Task: estimate the r²SCAN+rVV10 result for Ta2O4(CO3) [#14].
Answer: magnetization M 0.0 μB per atom

Q: What does r²SCAN+U give for BeTi11O20 [#2]?
A: The E_f is -3.2 eV per atom.

Q: What does r2SCAN give for Zr2TiO6 [#60]?
A: The magnetization M is 0.0 μB per atom.

Task: estimate the PBEsol+DMFT at 600 K with a fixed double counting result for MnTiTe2 [#164] (double counting: fixed, bands: pbesol, kelvin: 600).
Answer: relative DMFT spectral weight of the magnetic ions at the poorer gap edge (taken as 0 for no gap or a gap set by a wide band) 0.00 % and site-averaged persistent magnetic moment μ_Mn in DMFT 3.96 Bohr magnetons

Task: estimate the HSE06 result for CsGa3Te8Cl12 [#6].
Answer: calculated direct gap Eg^dir 1.35 eV and calculated band-gap energy (incl. SOC) 1.25 eV

Task: estimate the r2SCAN result for ZnMo2O5 [Immm].
Answer: E_f -1.7 eV per atom

Q: What does r2SCAN give for Fe4Ru3Pd [P-6m2]?
A: The crystallographic density Dx is 9.98 g cm⁻³, the E_hull (compound itself excluded from the hull) is 178 meV per atom, the atomization energy per atom is 5.06 eV per atom and the DOS at EF is 0.83 per eV per atom.

Task: estimate the r2SCAN result for LiNbMnAl [#216].
Answer: bulk modulus 93 GPa

Task: estimate the r²SCAN+U result for Ga3TiO6 [C2].
Answer: maximum local moment m_max 0.68 Bohr magnetons, magnetization 0.00 T and E(lowest non-FM order) − E(FM) -6 meV per magnetic atom

Task: estimate the r2SCAN result for Cr2P [Pnma].
Answer: magnetization M 0.0 μB per atom

Task: estimate the r2SCAN result for K2RuO2 [#111].
Answer: crystallographic density Dx 2.73 g cm⁻³, E_hull (compound itself excluded from the hull) 98 meV per atom and atomization energy per atom 3.91 eV per atom

Q: What does r2SCAN give for Mn3BC [#63]?
A: The shear modulus is 127 GPa and the E is 308 GPa.

Task: estimate the r2SCAN result for La5CuTi2O7S5 [#25] (remark: the magnetic order is undecided).
Answer: maximum local moment m_max 0.23 Bohr magnetons, magnetization 0.01 T and abs(P(EF)) 18 %

Task: estimate the PBEsol+DMFT at 600 K result for inverse trirutile Cr2TeO6 (double counting: following, kelvin: 600).
Answer: share of the density of states projected onto magnetic ions at the poorer edge of that gap 49 %

Q: What does r²SCAN+rVV10 give for PtO(NO3)2 [P21]?
A: The cell volume per atom is 12 Å3/atom.

Q: What does r²SCAN+rVV10 give for La2PtO5 [P21/c]?
A: The calculated direct gap Eg^dir is 1.30 eV.

Q: What does r²SCAN+rVV10 give for ordered Cd0.5Zn0.5SnSb2 [#119]?
A: The E_f is 0.1 eV per atom.

Q: What does r²SCAN+rVV10 give for MgNi2Bi [P3] (remark: the magnetic order is undecided)?
A: The maximum local moment m_max is 0.84 Bohr magnetons, the magnetization is 0.12 T, the abs(P(EF)) is 33 % and the E(lowest non-FM order) − E(FM) is 0.0 meV per magnetic atom.

Task: estimate the r²SCAN+U+rVV10 result for BiNi2TiO6 [#146].
Answer: crystallographic density Dx 7.04 g cm⁻³ and E_hull (compound itself excluded from the hull) 42 meV per atom

Q: What does r²SCAN+rVV10 give for the (001) surface of RbCdInBi2 [P21/m]?
A: The electron work function is 1.5 eV.

Q: What does r²SCAN+rVV10 give for ScNbSe4 [#91]?
A: The E_f is -1.3 eV per atom.

Task: estimate the r²SCAN+rVV10 result for a Li3SrCuTe3(10-17) slab [#160].
Answer: surface energy γ 0.4 J/m²

Q: What does diffusion Monte Carlo on cohesion (with LDA's fixed nodes, against r²SCAN) give for Zr3O3N2 [#63]?
A: The DMC correction to E_coh is 0.22 eV per atom.

Task: estimate the r2SCAN result for MgMn7 [#229].
Answer: E_f 0.0 eV per atom

Task: estimate the r2SCAN result for a Li6Nb4Mn5H30(011) slab [#12].
Answer: surface energy γ 0.7 J/m²

Task: estimate the r2SCAN result for MgSnN2 [#33].
Answer: magnetization M 0.0 μB per atom

Q: What does r2SCAN give for BaPdSn [#14]?
A: The crystallographic density Dx is 6.85 g cm⁻³, the E_hull (compound itself excluded from the hull) is -46 meV per atom, the atomization energy per atom is 3.95 eV per atom and the DOS at EF is 0.23 per eV per atom.

Task: estimate the HSE06 result for SbB2O3F3 [#8].
Answer: calculated band-gap energy 5.3 eV

Q: What does HSE06 give for Li5CuO3 [#156]?
A: The calculated direct gap Eg^dir is 2.90 eV.

Task: estimate the r2SCAN result for Mg2Hf3Ta2N8H2 [#69].
Answer: bulk modulus 232 GPa

Q: What does r²SCAN+rVV10 give for MgSi2Se5 [#63]?
A: The cell volume per atom is 25 Å3/atom.

Task: estimate the PBEsol result for WNiP [#189].
Answer: cell volume per atom 12 Å3/atom